Crystal	Space group	Case	Functional	Remark	Result	expt.
rutile GeO2	P42/mnm	-	r²SCAN	-	largest principal value of the r2SCAN BTE lattice thermal conductivity tensor at 300 K 62.27 W/mK	-
cubic AlN	#216	temperature: 300	r²SCAN	-	largest principal value of the r2SCAN BTE lattice thermal conductivity tensor at 300 K 312.63 W/mK; direction-averaged phonon thermal conductivity of the isotopically pure crystal at 300 K from the Boltzmann transport equation with r2SCAN 312.96 W/mK; four-phonon scattering fraction for heat-carrying modes at 300 K from the Boltzmann transport equation with r2SCAN 2.0 %; thermal-conductivity-weighted median phonon mean free path at 300 K from r2SCAN BTE calculations 170.2 nm; lattice contribution to the thermal conductivity along a at 300 K (Boltzmann transport, r2SCAN functional) 312.63 W/mK; r2SCAN lattice thermal conductivity κL in the b direction at 300 K from the phonon Boltzmann equation 312.63 W/mK	AlN (P63mc): thermal conductivity 250 W/(m K) (ceramic)
CuAu-ordered CuAlSe₂	#115	temperature: 300	r²SCAN	-	largest principal value of the r2SCAN BTE lattice thermal conductivity tensor at 300 K 8.79 W/mK; direction-averaged phonon thermal conductivity of the isotopically pure crystal at 300 K from the Boltzmann transport equation with r2SCAN 8.23 W/mK; four-phonon contribution to the total scattering rate of heat-carrying phonons at 300 K (r2SCAN) 17 %; thermal-conductivity-weighted median phonon mean free path at 300 K from r2SCAN BTE calculations 97.6 nm; lattice contribution to the thermal conductivity along a at 300 K (Boltzmann transport, r2SCAN functional) 8.79 W/mK; r2SCAN lattice thermal conductivity κL in the b direction at 300 K from the phonon Boltzmann equation 8.79 W/mK	-
titanium tin oxide Ti₃Sn₇O₂₀	#65	-	r²SCAN	-	largest principal value of the r2SCAN BTE lattice thermal conductivity tensor at 300 K 18.60 W/mK	-
ScSnSbO₆	#65	temperature: 300	r²SCAN	-	largest principal value of the r2SCAN BTE lattice thermal conductivity tensor at 300 K 42.57 W/mK; direction-averaged phonon thermal conductivity of the isotopically pure crystal at 300 K from the Boltzmann transport equation with r2SCAN 26.92 W/mK; four-phonon scattering fraction for heat-carrying modes at 300 K from the Boltzmann transport equation with r2SCAN 4.0 %; thermal-conductivity-weighted median phonon mean free path at 300 K from r2SCAN BTE calculations 56.1 nm; lattice contribution to the thermal conductivity along a at 300 K (Boltzmann transport, r2SCAN functional) 21.95 W/mK; r2SCAN lattice thermal conductivity κL in the b direction at 300 K from the phonon Boltzmann equation 14.61 W/mK	-
Cu₃Mg₂SbO₆	#167	-	r²SCAN	-	largest principal value of the r2SCAN BTE lattice thermal conductivity tensor at 300 K 15.89 W/mK	-
CdGeN₂	#122	temperature: 300	r²SCAN	-	largest principal value of the r2SCAN BTE lattice thermal conductivity tensor at 300 K 28.04 W/mK; direction-averaged phonon thermal conductivity of the isotopically pure crystal at 300 K from the Boltzmann transport equation with r2SCAN 28.34 W/mK; four-phonon scattering fraction for heat-carrying modes at 300 K from the Boltzmann transport equation with r2SCAN 4.9 %; thermal-conductivity-weighted median phonon mean free path at 300 K from r2SCAN BTE calculations 370.6 nm; lattice contribution to the thermal conductivity along a at 300 K (Boltzmann transport, r2SCAN functional) 28.04 W/mK; r2SCAN lattice thermal conductivity κL in the b direction at 300 K from the phonon Boltzmann equation 28.04 W/mK	-
LaAc₂BiThO₄Te	#129	temperature: 300	r²SCAN	-	largest principal value of the r2SCAN BTE lattice thermal conductivity tensor at 300 K 7.45 W/mK; direction-averaged phonon thermal conductivity of the isotopically pure crystal at 300 K from the Boltzmann transport equation with r2SCAN 5.55 W/mK; four-phonon scattering fraction for heat-carrying modes at 300 K from the Boltzmann transport equation with r2SCAN 8.5 %; thermal-conductivity-weighted median phonon mean free path at 300 K from r2SCAN BTE calculations 22.1 nm; lattice contribution to the thermal conductivity along a at 300 K (Boltzmann transport, r2SCAN functional) 7.45 W/mK; r2SCAN lattice thermal conductivity κL in the b direction at 300 K from the phonon Boltzmann equation 7.45 W/mK	-
Cs₃AsTe₄	#62	temperature: 300	r²SCAN+rVV10	-	largest principal value of the r2SCAN BTE lattice thermal conductivity tensor at 300 K 0.36 W/mK; direction-averaged phonon thermal conductivity of the isotopically pure crystal at 300 K from the Boltzmann transport equation with r2SCAN 0.28 W/mK; four-phonon scattering fraction for heat-carrying modes at 300 K from the Boltzmann transport equation with r2SCAN 16.7 %; thermal-conductivity-weighted median phonon mean free path at 300 K from r2SCAN BTE calculations 6.3 nm; lattice contribution to the thermal conductivity along a at 300 K (Boltzmann transport, r2SCAN functional) 0.25 W/mK; r2SCAN lattice thermal conductivity κL in the b direction at 300 K from the phonon Boltzmann equation 0.36 W/mK	-
calcite LuBO₃	-	temperature: 300	r²SCAN	-	largest principal value of the r2SCAN BTE lattice thermal conductivity tensor at 300 K 9.41 W/mK; direction-averaged phonon thermal conductivity of the isotopically pure crystal at 300 K from the Boltzmann transport equation with r2SCAN 9.00 W/mK; four-phonon scattering fraction for heat-carrying modes at 300 K from the Boltzmann transport equation with r2SCAN 4.9 %; thermal-conductivity-weighted median phonon mean free path at 300 K from r2SCAN BTE calculations 51.7 nm; lattice contribution to the thermal conductivity along a at 300 K (Boltzmann transport, r2SCAN functional) 8.60 W/mK; r2SCAN lattice thermal conductivity κL in the b direction at 300 K from the phonon Boltzmann equation 8.60 W/mK	-
cerium palladium oxide CePd₆O₈	#71	-	r²SCAN	-	largest principal value of the r2SCAN BTE lattice thermal conductivity tensor at 300 K 24.76 W/mK; r2SCAN gain in phonon thermal conductivity at 300 K with all elements monoisotopic 4.3 %	-
vanadium fluoride VF₂	#61	temperature: 300	r²SCAN	without scattering by spins	largest principal value of the r2SCAN BTE lattice thermal conductivity tensor at 300 K 10.09 W/mK; direction-averaged phonon thermal conductivity of the isotopically pure crystal at 300 K from the Boltzmann transport equation with r2SCAN 8.88 W/mK; lattice contribution to the thermal conductivity along a at 300 K (Boltzmann transport, r2SCAN functional) 10.09 W/mK; r2SCAN lattice thermal conductivity κL in the b direction at 300 K from the phonon Boltzmann equation 9.18 W/mK; r2SCAN BTE lattice thermal conductivity along c at 300 K 7.35 W/mK	-
CsIrTaO6	Imma	temperature: 300	r²SCAN	without scattering by spins	largest principal value of the r2SCAN BTE lattice thermal conductivity tensor at 300 K 4.47 W/mK; direction-averaged phonon thermal conductivity of the isotopically pure crystal at 300 K from the Boltzmann transport equation with r2SCAN 4.32 W/mK; lattice contribution to the thermal conductivity along a at 300 K (Boltzmann transport, r2SCAN functional) 4.47 W/mK; r2SCAN lattice thermal conductivity κL in the b direction at 300 K from the phonon Boltzmann equation 4.22 W/mK; r2SCAN BTE lattice thermal conductivity along c at 300 K 4.26 W/mK	-
LiBO2	Pna21	temperature: 300	r²SCAN	-	largest principal value of the r2SCAN BTE lattice thermal conductivity tensor at 300 K 38.70 W/mK; direction-averaged phonon thermal conductivity of the isotopically pure crystal at 300 K from the Boltzmann transport equation with r2SCAN 37.70 W/mK; four-phonon scattering fraction for heat-carrying modes at 300 K from the Boltzmann transport equation with r2SCAN 3.0 %; thermal-conductivity-weighted median phonon mean free path at 300 K from r2SCAN BTE calculations 104.4 nm; lattice contribution to the thermal conductivity along a at 300 K (Boltzmann transport, r2SCAN functional) 32.63 W/mK; r2SCAN lattice thermal conductivity κL in the b direction at 300 K from the phonon Boltzmann equation 38.70 W/mK	-
yttrium oxide Y₂O₃	#167	temperature: 300, grain: 20	r²SCAN	-	largest principal value of the r2SCAN BTE lattice thermal conductivity tensor at 300 K 13.74 W/mK; direction-averaged phonon thermal conductivity of the isotopically pure crystal at 300 K from the Boltzmann transport equation with r2SCAN 13.36 W/mK; four-phonon scattering fraction for heat-carrying modes at 300 K from the Boltzmann transport equation with r2SCAN 3.3 %; thermal-conductivity-weighted median phonon mean free path at 300 K from r2SCAN BTE calculations 92.7 nm; lattice contribution to the thermal conductivity along a at 300 K (Boltzmann transport, r2SCAN functional) 13.74 W/mK; r2SCAN lattice thermal conductivity κL in the b direction at 300 K from the phonon Boltzmann equation 13.74 W/mK	Y2O3 (cubic, Ia-3): thermal conductivity 14 W/(m K) (polycrystal, 300 K)
Al₂H₃F₃	#155	temperature: 300	r²SCAN	-	largest principal value of the r2SCAN BTE lattice thermal conductivity tensor at 300 K 23.62 W/mK; direction-averaged phonon thermal conductivity of the isotopically pure crystal at 300 K from the Boltzmann transport equation with r2SCAN 18.77 W/mK; four-phonon scattering fraction for heat-carrying modes at 300 K from the Boltzmann transport equation with r2SCAN 6.5 %; thermal-conductivity-weighted median phonon mean free path at 300 K from r2SCAN BTE calculations 32.5 nm; lattice contribution to the thermal conductivity along a at 300 K (Boltzmann transport, r2SCAN functional) 16.32 W/mK; r2SCAN lattice thermal conductivity κL in the b direction at 300 K from the phonon Boltzmann equation 16.32 W/mK	-
Ag3Au3Sn10P12	R3m	temperature: 300	r²SCAN+rVV10	-	largest principal value of the r2SCAN BTE lattice thermal conductivity tensor at 300 K 0.49 W/mK; direction-averaged phonon thermal conductivity of the isotopically pure crystal at 300 K from the Boltzmann transport equation with r2SCAN 0.44 W/mK; four-phonon scattering fraction for heat-carrying modes at 300 K from the Boltzmann transport equation with r2SCAN 33.7 %; thermal-conductivity-weighted median phonon mean free path at 300 K from r2SCAN BTE calculations 1.9 nm; lattice contribution to the thermal conductivity along a at 300 K (Boltzmann transport, r2SCAN functional) 0.42 W/mK; r2SCAN lattice thermal conductivity κL in the b direction at 300 K from the phonon Boltzmann equation 0.42 W/mK	-
ZnAl₂SiN₄	#31	temperature: 300, grain: 20	r²SCAN	-	largest principal value of the r2SCAN BTE lattice thermal conductivity tensor at 300 K 70.90 W/mK; direction-averaged phonon thermal conductivity of the isotopically pure crystal at 300 K from the Boltzmann transport equation with r2SCAN 68.07 W/mK; four-phonon scattering fraction for heat-carrying modes at 300 K from the Boltzmann transport equation with r2SCAN 2.5 %; thermal-conductivity-weighted median phonon mean free path at 300 K from r2SCAN BTE calculations 572.2 nm; lattice contribution to the thermal conductivity along a at 300 K (Boltzmann transport, r2SCAN functional) 67.08 W/mK; r2SCAN lattice thermal conductivity κL in the b direction at 300 K from the phonon Boltzmann equation 59.00 W/mK	-
GeRe₂O₆	#162	temperature: 300	r²SCAN	-	largest principal value of the r2SCAN BTE lattice thermal conductivity tensor at 300 K 39.34 W/mK; direction-averaged phonon thermal conductivity of the isotopically pure crystal at 300 K from the Boltzmann transport equation with r2SCAN 38.60 W/mK; four-phonon scattering fraction for heat-carrying modes at 300 K from the Boltzmann transport equation with r2SCAN 1.0 %; thermal-conductivity-weighted median phonon mean free path at 300 K from r2SCAN BTE calculations 114.7 nm; lattice contribution to the thermal conductivity along a at 300 K (Boltzmann transport, r2SCAN functional) 39.34 W/mK; r2SCAN lattice thermal conductivity κL in the b direction at 300 K from the phonon Boltzmann equation 39.34 W/mK	-
mercury beryllium telluride HgBeTe₂	#122	temperature: 300	r²SCAN+rVV10	-	largest principal value of the r2SCAN BTE lattice thermal conductivity tensor at 300 K 1.78 W/mK; direction-averaged phonon thermal conductivity of the isotopically pure crystal at 300 K from the Boltzmann transport equation with r2SCAN 1.73 W/mK; four-phonon scattering fraction for heat-carrying modes at 300 K from the Boltzmann transport equation with r2SCAN 22.0 %; thermal-conductivity-weighted median phonon mean free path at 300 K from r2SCAN BTE calculations 114.5 nm; lattice contribution to the thermal conductivity along a at 300 K (Boltzmann transport, r2SCAN functional) 1.78 W/mK; r2SCAN lattice thermal conductivity κL in the b direction at 300 K from the phonon Boltzmann equation 1.78 W/mK	-
calcite-type AlBO₃	-	temperature: 300	r²SCAN	-	largest principal value of the r2SCAN BTE lattice thermal conductivity tensor at 300 K 46.06 W/mK; direction-averaged phonon thermal conductivity of the isotopically pure crystal at 300 K from the Boltzmann transport equation with r2SCAN 45.72 W/mK; four-phonon scattering fraction for heat-carrying modes at 300 K from the Boltzmann transport equation with r2SCAN 3.4 %; thermal-conductivity-weighted median phonon mean free path at 300 K from r2SCAN BTE calculations 36.8 nm; lattice contribution to the thermal conductivity along a at 300 K (Boltzmann transport, r2SCAN functional) 46.06 W/mK; r2SCAN lattice thermal conductivity κL in the b direction at 300 K from the phonon Boltzmann equation 46.06 W/mK	-
Mg3Sb2	P-3m1	-	r²SCAN+rVV10	-	largest principal value of the r2SCAN BTE lattice thermal conductivity tensor at 300 K 1.57 W/mK	-
Y₅Mg₄In₁₇Sn₄N₃₀	#143	temperature: 300, grain: 50	r²SCAN	-	largest principal value of the r2SCAN BTE lattice thermal conductivity tensor at 300 K 21.26 W/mK; direction-averaged phonon thermal conductivity of the isotopically pure crystal at 300 K from the Boltzmann transport equation with r2SCAN 19.74 W/mK; four-phonon scattering fraction for heat-carrying modes at 300 K from the Boltzmann transport equation with r2SCAN 6.0 %; thermal-conductivity-weighted median phonon mean free path at 300 K from r2SCAN BTE calculations 209.8 nm; lattice contribution to the thermal conductivity along a at 300 K (Boltzmann transport, r2SCAN functional) 21.26 W/mK; r2SCAN lattice thermal conductivity κL in the b direction at 300 K from the phonon Boltzmann equation 21.26 W/mK	-
La₂BiTh₂O₃NTe	#25	temperature: 300	r²SCAN	-	largest principal value of the r2SCAN BTE lattice thermal conductivity tensor at 300 K 7.89 W/mK; direction-averaged phonon thermal conductivity of the isotopically pure crystal at 300 K from the Boltzmann transport equation with r2SCAN 5.96 W/mK; four-phonon scattering fraction for heat-carrying modes at 300 K from the Boltzmann transport equation with r2SCAN 10.0 %; thermal-conductivity-weighted median phonon mean free path at 300 K from r2SCAN BTE calculations 23.0 nm; lattice contribution to the thermal conductivity along a at 300 K (Boltzmann transport, r2SCAN functional) 7.86 W/mK; r2SCAN lattice thermal conductivity κL in the b direction at 300 K from the phonon Boltzmann equation 7.89 W/mK	-
La-Ni-Bi compound LaNiBi	#216	temperature: 300	r²SCAN	-	largest principal value of the r2SCAN BTE lattice thermal conductivity tensor at 300 K 3.40 W/mK; direction-averaged phonon thermal conductivity of the isotopically pure crystal at 300 K from the Boltzmann transport equation with r2SCAN 3.42 W/mK; four-phonon scattering fraction for heat-carrying modes at 300 K from the Boltzmann transport equation with r2SCAN 21.6 %; thermal-conductivity-weighted median phonon mean free path at 300 K from r2SCAN BTE calculations 11.6 nm; lattice contribution to the thermal conductivity along a at 300 K (Boltzmann transport, r2SCAN functional) 3.40 W/mK; r2SCAN lattice thermal conductivity κL in the b direction at 300 K from the phonon Boltzmann equation 3.40 W/mK	-
NaGa₃N₃H	#156	temperature: 300	r²SCAN	-	largest principal value of the r2SCAN BTE lattice thermal conductivity tensor at 300 K 47.40 W/mK; direction-averaged phonon thermal conductivity of the isotopically pure crystal at 300 K from the Boltzmann transport equation with r2SCAN 35.70 W/mK; four-phonon scattering fraction for heat-carrying modes at 300 K from the Boltzmann transport equation with r2SCAN 9.4 %; thermal-conductivity-weighted median phonon mean free path at 300 K from r2SCAN BTE calculations 62.7 nm; lattice contribution to the thermal conductivity along a at 300 K (Boltzmann transport, r2SCAN functional) 47.40 W/mK; r2SCAN lattice thermal conductivity κL in the b direction at 300 K from the phonon Boltzmann equation 47.40 W/mK	-
cesium cadmium telluride Cs₂Cd₃Te₄	#132	-	r²SCAN+rVV10	-	largest principal value of the r2SCAN BTE lattice thermal conductivity tensor at 300 K 0.75 W/mK	-
CuAlSi₂As₄	#112	-	r²SCAN	-	largest principal value of the r2SCAN BTE lattice thermal conductivity tensor at 300 K 30.68 W/mK	-
palladium platinum sulfide Pd₂PtS₃	#131	temperature: 300	r²SCAN	-	largest principal value of the r2SCAN BTE lattice thermal conductivity tensor at 300 K 41.56 W/mK; direction-averaged phonon thermal conductivity of the isotopically pure crystal at 300 K from the Boltzmann transport equation with r2SCAN 36.65 W/mK; four-phonon scattering fraction for heat-carrying modes at 300 K from the Boltzmann transport equation with r2SCAN 8.4 %; thermal-conductivity-weighted median phonon mean free path at 300 K from r2SCAN BTE calculations 123.5 nm; lattice contribution to the thermal conductivity along a at 300 K (Boltzmann transport, r2SCAN functional) 41.56 W/mK; r2SCAN lattice thermal conductivity κL in the b direction at 300 K from the phonon Boltzmann equation 41.56 W/mK	-
mercury manganese sulfide HgMn₂S₃	#156	temperature: 300	r²SCAN	without scattering by spins	largest principal value of the r2SCAN BTE lattice thermal conductivity tensor at 300 K 2.39 W/mK; direction-averaged phonon thermal conductivity of the isotopically pure crystal at 300 K from the Boltzmann transport equation with r2SCAN 1.72 W/mK; lattice contribution to the thermal conductivity along a at 300 K (Boltzmann transport, r2SCAN functional) 2.39 W/mK; r2SCAN lattice thermal conductivity κL in the b direction at 300 K from the phonon Boltzmann equation 2.39 W/mK; r2SCAN BTE lattice thermal conductivity along c at 300 K 0.37 W/mK	-
GaGe₂SbTe₆	#149	-	r²SCAN+rVV10	-	largest principal value of the r2SCAN BTE lattice thermal conductivity tensor at 300 K 1.53 W/mK	-
hafnium tin telluride HfSnTe₃	#70	temperature: 300	r²SCAN	-	largest principal value of the r2SCAN BTE lattice thermal conductivity tensor at 300 K 1.61 W/mK; direction-averaged phonon thermal conductivity of the isotopically pure crystal at 300 K from the Boltzmann transport equation with r2SCAN 1.18 W/mK; four-phonon scattering fraction for heat-carrying modes at 300 K from the Boltzmann transport equation with r2SCAN 8.6 %; thermal-conductivity-weighted median phonon mean free path at 300 K from r2SCAN BTE calculations 35.2 nm; lattice contribution to the thermal conductivity along a at 300 K (Boltzmann transport, r2SCAN functional) 0.80 W/mK; r2SCAN lattice thermal conductivity κL in the b direction at 300 K from the phonon Boltzmann equation 1.61 W/mK	-